Simulation summary

r²SCAN+rVV10 predicts that the etch step *Ti + *OH + HF(g) + HF(g) → *Ti-F + HF(g) + H2O(g) (HF turning OH into H2O, with a second HF as the proton's relay) on hydroxylated anatase TiO2(001), with 4.7 terminal OH per nm² (1.28 nm² cell) has a r(Ti-F) at the TS, bond formed of 2.38 Å, a r(F-H) at the TS, bond formed of 1.55 Å, a r(O-H) at the TS, bond formed of 1.19 Å, a F-H interatomic distance at the saddle point, shorter of two bonds the reaction breaks of 0.97 Å, a F-H distance at the transition state, a bond that the reaction breaks, longer of two of 1.14 Å and a r(O-Ti) at the TS, bond broken of 1.86 Å.